DFT results

- wurtzite gallium nitride, nearest-neighbor Sc<sub>Ga</sub>–V<sub>N</sub> pair, charge -1, spin 1, about Cs symmetry, nucleus: Ga with 4 N at 1.94 to 1.95 Å, 5.08 Å from the atom with the most spin: HSE06 (remark: the ground state is unsure; the isotropic part lacks core polarization) ⁶⁹Ga isotropic hyperfine coupling 38.7 MHz, Ga-69 dipolar hyperfine constant A<sub>dip</sub> (A∥ = A<sub>iso</sub> + 2A_dip) 2.45 MHz
- β-gallium oxide (space group C2/m), nearest-neighbor Li<sub>Ga</sub>–N<sub>O</sub> pair, charge +2, spin 1/2, on the Ga site with 4 O at a mean 1.84 Å and the O site with 3 Ga at a mean 1.87 Å, about C1 symmetry, nucleus: Ga with 3 O at 1.80 to 1.86 Å and 1 N at 2.06 Å, 2.06 Å from the atom with the most spin: r2SCAN on HSE06 geometries (remark: the isotropic part lacks core polarization; in a test radical the isotropic part was over 25% off the all-electron value) ⁶⁹Ga isotropic hyperfine coupling -4.52 MHz, Ga-69 dipolar hyperfine constant A<sub>dip</sub> (A∥ = A<sub>iso</sub> + 2A_dip) 7.63 MHz